Computed values

Compound; Space group; Case; Theory; Remark; Result
monoclinic HfO2; P21/c; Ba on Hf's site next to S on O's site, charge +2, on the O site with 3 Hf at 2.04 to 2.14 Å, atom: Ba with 9 O at 2.34 to 3.15 Å and 1 S at 3.14 Å, part of the defect; PBEsol ΔSCF on r2SCAN geometries; such values missed their lab check, which had only other elements; Ba 3d core-level shift with respect to Ba_Hf in the -2 charge state 2.52 eV
clean monoclinic ZrO₂(1̄11) surface; -; I atom (bonded to 2 Zr of the surface) of reacted TiI4 (split into I3Ti (on O and Zr) and I (on Zr)), adsorbate coverage of 0.75 per nm²; HSE06 ΔSCF on r2SCAN+rVV10 geometries; "its lab check passed, but had no case like this; other products may be lower"; EB(I 3d5/2) (adsorbate-free surface E_vac = 0, calibrated to one experimental line) 623.92 eV
Si-O bond breaking by acid hydrolysis (H₃O⁺, aqueous) in the SiF₃-OSi(OH)₃ cluster model of SiO₂; -; 1 additional explicit water molecule(s), etchant 1 mol/L, associative pathway; ωB97M-V/SMD//B3LYP-D4; "this method missed its lab check; a lower path may exist; with so few waters the barrier may be far off"; "Δ‡G at 25 °C (greatest increase from the reactants or any preceding local minimum) 103.4 kJ/mol; lg(k/s⁻¹) per bond from Eyring theory at 25 °C and c(etchant) = 1 mol/L -5.3; log k2 (Eyring, per bond, k2 in M⁻¹ s⁻¹, 25 °C, infinite dilution) -5.3"
Rh(hfac)(CO)2 adsorbed on Rh(111) precovered with 5.7 CO per nm²; -; 1.57 nm² cell, hfac: hexafluoroacetylacetonate; rev-vdW-DF2; -; "nearest-neighbour distance from adsorbate Rh to surface Rh 2.47 Å; d_min(C–Rh), adsorbate C to surface Rh 2.00 Å; r_max(Rh–C), adsorbate-internal bonds 2.02 Å; r_max(C–O), adsorbate-internal bonds 1.34 Å; r_max(Rh–O), adsorbate-internal bonds 2.12 Å; maximum C-C bond length within the adsorbate 1.54 Å"
oxygen vacancy near the interface of silicon (111) with SiO₂; -; 2-coordinated site (all Si) in amorphous SiO₂, 2.4 Å away from interface 1; HISS; "one site in one model; shallow levels aren't counted"; charge state stable for all Fermi levels in the Si band gap 0.00 e
bulk crystalline CdF₂; Fm-3m; etch reaction CdF2(s) + TMEDA(g) → CdF2(TMEDA)(g) (TMEDA = tetramethylethylenediamine); RPBE//r2SCAN+rVV10; only r2SCAN+rVV10 has a lab check's verdict; overall reaction energy per removed atom 0.60 eV
ordered Hf₀.₅Zr₀.₅O₂; P1̄; Li on the Hf site, alloy with ordered site occupancies; DD-RSH-CAM; -; "distance between Li and its nearest neighbor O in the +1 charge state 1.90 Å; Li displacement from the ideal lattice site, charge state +1 0.77 Å; distance between Li and its nearest neighbor O in the 0 charge state 1.91 Å; Li displacement from the ideal lattice site, charge state 0 0.58 Å; distance between Li and its nearest neighbor O in the -3 charge state 1.94 Å; Li displacement from the ideal lattice site, charge state -3 0.24 Å"
Re; P63/mmc; O migration by the interstitial mechanism, at the highest saddle for diffusion along [001], O next to 3 Re; r²SCAN; -; "minimum O-Re distance 1.90 Å; O offset from the nearest ideal Re position 1.60 Å; site-to-site distance d for the O jump 2.23 Å"
HCO* → CH* + O* step on a θ-CuAl₂(101) slab with mixed Al/Cu termination; -; -; RPBE//rev-vdW-DF2; "not checked against measurements; the surface itself rearranges"; ΔrE for separately adsorbed species -1.34 eV
single B atom adsorbed on W(211); -; -; transition-state theory on r2SCAN+rVV10 with PBEsol's prefactor; "this method missed its lab check on barriers; the saddle lies beneath the surface; the program warned about an electronic state; the slab's magnetism may be an artefact; the prefactor is assumed, and may be tenfold off"; "Γ_hop per path in the second easiest direction at 25 °C 1.4e-15 s⁻¹; Γ_hop per path in the second easiest direction at 100 °C 5.6e-10 s⁻¹; Γ_hop per path in the second easiest direction at 250 °C 0.0014 s⁻¹; Γ_hop per path in the second easiest direction at 400 °C 5.2 s⁻¹"
SiH₂I₂ adsorbed on Ni-terminated δ-Ni₂Si(100) (axes b < a < c) precovered with 5.7 I per nm²; -; supercell area of 1.05 nm²; rev-vdW-DF2; an adsorbed state may be short-lived; "d_min(Si–Ni), adsorbate Si to surface Ni 2.27 Å; d_min(H–Ni), adsorbate H to surface Ni 1.53 Å; d_min(I–Ni), adsorbate I to surface Ni 2.58 Å; r_max(I–Si), adsorbate-internal bonds 2.65 Å; r_max(Si–H), adsorbate-internal bonds 1.80 Å"
amorphous In-Ga-Zn-O (In:Ga:Zn = 4:1:1); -; O atom (bonded to 3 In at 2.11 to 2.15 Å), defect-free, melt-quenched sample 7; r2SCAN with semicore states; "such values missed their lab check; a learned potential made the glass"; oxygen-17 quadrupolar coupling C_Q 5.67 MHz